DFT results

When a N substitutional on O (N_O) in bixbyite indium(III) oxide (charge 0, spin 1/2, about C1 symmetry, nucleus: In with 5 O at 2.17 to 2.21 Å and 1 N at 2.19 Å, 2.19 Å from the atom with the most spin) is calculated with HSE06 hybrid DFT (remark: the isotropic part lacks core polarization), the A(¹¹⁵In) principal value (smallest in magnitude) is -160 MHz, the principal ¹¹⁵In hyperfine coupling constant of intermediate magnitude is -164 MHz and the ¹¹⁵In HFC tensor principal value of greatest magnitude is -169 MHz.